First-principles data

| Crystal | Space group | System | Theory | Remark | Result |
|---|---|---|---|---|---|
| Zn4SeS3 | P-43m | interstitial C, an ordered alloy | r²SCAN with HSE06 band edges | a lower state may be missing | zero-phonon line energy E$_{ZPL}$ for capture of an electron by the defect with charge +1 1.88 eV; reorganisation energy λ for electron capture by a centre of charge +1 0.49 eV; ⟨ħω⟩ (e⁻ capture, initial q = +1) 53 meV; Huang–Rhys factor (lower bound) for electron capture in the +1 charge state 9.2; classical barrier for nonradiative electron capture in the +1 charge state 0.99 eV; emission FWHM at 300 K for electron capture in charge state +1 0.43 eV |
| reaction SiH$_{2}$Cl$_{2}$* → SiHCl$_{2}$* + H* on Si-terminated IrSi(011) (axes b < a < c) precovered with 19.1 Ir per nm² | - | 1.57 nm² cell | RPBE//rev-vdW-DF2 | the saddle is mainly another motion than the bond's breaking; the clean surface's value is doubtful | ΔE$_{a}$,app (covered − clean), with gas-phase reference states -0.02 eV |
| (001)-oriented anatase-phase TiO$_{2}$ with HBr adsorbed on its previously bare surface at an areal density of 10.9 nm⁻² | - | 1.28 nm² cell | r²SCAN+rVV10 | a lower structure may exist; a rebuilt layer, which a real surface needn't reach; from a provisional projection; the starting surface has a lower form | ICOHP_avg,before of retained Ti–O back bonds for surface Ti that ends up bonded to 1 added Br -4.42 eV; final-state average ICOHP of the unbroken back bonds to O of surface Ti atoms having 1 added Br neighbours -4.59 eV |
| F-Si(110) surface with each top Si atom singly terminated | - | etch step (*Si)(*SiF)SiF2 + F2(g) → (*Si)SiF3 + *SiF2 (F2 breaking the Si-Si chain bond; once the site has reacted with 1 F2), 1.25 nm² cell | RPBE//r²SCAN+rVV10 | not checked against measurements; a ligand bridges two atoms, which the equation doesn't show; the molecule's second half may instead land elsewhere or escape | product energy minus the sum of the isolated reactant energies -5.76 eV |
| (101) surface of α-cristobalite SiO$_{2}$ with 4.9 Q³ silanols/nm² | - | band of the O-H stretch of OH bonded to Si (one mode per cell) at the reacting site after the step Al-O-H* + HfCl4 → Al-O-HfCl3* + HCl (earlier: AlMe3 monomer binds at O-H and loses Me as CH4, then H2O replaces the grafted group's Me with OH, releasing CH4 (twice)), 1.6 nm² cell | GGA-PBEsol | not checked against measurements; the product may have lower forms; rough, from few k-points | IR band intensity per simulation cell (sum over both field directions parallel to the surface) 270 km/mol |
| grain-boundary diffusion of Si along the Σ11 (113)[1-10] symmetric tilt boundary of fcc Rh | - | - | GGA-PBEsol | the same calculation in r2SCAN missed its lab check | segregation energy referenced to the solute's lowest-energy site in bulk Rh (negative values favor segregation) -0.31 eV |
| decomposition of WOF$_{4}$* to WF$_{4}$* + O* over silicon-terminated tetragonal WSi$_{2}$(112) with preadsorbed tungsten (18.5 atoms/nm²) | - | 1.24 nm² cell | harmonic transition-state theory on r²SCAN+rVV10//rev-vdW-DF2 | the same calculation in rev-vdW-DF2 missed its lab check on clean surfaces' barriers; an adsorbed state may be short-lived; it may split as it lands; the barrier may be too high, as the path starts above the reactants' lowest state; the surface itself rearranges; the layer is metastable; may be too fast, as any rise to the separated fragments isn't counted; further bonds break past the saddle | 200 °C forward rate constant, log10(k/s⁻¹) 1.4; 300 °C forward rate constant, log10(k/s⁻¹) 3.4; 400 °C forward rate constant, log10(k/s⁻¹) 4.8 |
| a-InGaZnO (In:Ga:Zn = 1:4:1) | - | O atom (bonded to 2 In and 2 Ga; 3.33 Å from the defect) at an O vacancy holding two H (charge +2; as one H on metal and a hydroxyl; the missing O was bonded to 1 In, 1 Ga and 2 Zn; nearest metals Zn at 1.9 Å, Zn at 2.0 Å, Ga at 2.2 Å, In at 2.4 Å and Ga at 3.5 Å) | r²SCAN | not checked against measurements; a learned potential made the glass; the structure isn't a minimum in HSE06; without the cell's charged background, about 0.2 eV higher per unit of positive charge; with the core hole its sign may differ | O 1s binding energy shift in the initial-state approximation, relative to the O mean in the pristine film 0.58 eV; initial-state O 1s core-level binding energy shift relative to the same atom in the defect-free structure 0.18 eV |
| gaseous Ti(OMe)3(OMe2) | - | name: (dimethyl ether)trimethoxotitanium | ωB97M-V//ωB97X-D3(BJ) | not checked against measurements; the ion is at best metastable | electron affinity (adiabatic, anion in loosely held pieces) -0.10 eV |
| amorphous InGaZnO4 of low density (5.53 g/cm³) | - | O atom (neighbours Ga at 1.81 Å (which has 4 O), Zn at 1.88 Å (4 O), Zn at 1.95 Å (4 O)), defect-free, quenched sample 6, 1 eV broadening, energy scale calibrated to ZnO's measured peak | r²SCAN with half a core hole | not checked against measurements; a learned potential made the glass | O K-edge peak absorption cross section (single peak) 1.22 Mb |
| Al$_{2}$MgO$_{4}$ spinel | Fd-3m, #227 | tantalum-for-magnesium substitution ($\mathrm{Ta_{Mg}}$) | HSE | spin-orbit coupling matters here, and is left out; less sure for a partly filled d or f shell; the host's gap may be too narrow | (+3/+2) triple donor level above the valence band 3.79 eV; (+3/+2) triple donor level below the conduction band 3.39 eV; (+2/+1) double donor level above the valence band 4.54 eV; (+2/+1) double donor level below the conduction band 2.65 eV; (+1/0) donor level above the valence band 6.05 eV; (+1/0) donor level below the conduction band 1.13 eV |
| reaction AlH2(dmap)* → AlH(dmap)* + H* on Al-terminated Ni2Al3(10-11) | - | dmap: 1-dimethylamino-2-propoxide | harmonic transition-state theory on rev-vdW-DF2 | this method missed its lab check on barriers | 200 °C forward rate constant, log10(k/s⁻¹) 8.4; 300 °C forward rate constant, log10(k/s⁻¹) 9.3; 400 °C forward rate constant, log10(k/s⁻¹) 9.9; log10 of the reverse rate constant in s⁻¹ at 300 °C, per site at unit coverages 9.2; base-10 logarithm of the reactive sticking coefficient at 300 °C 0.0 |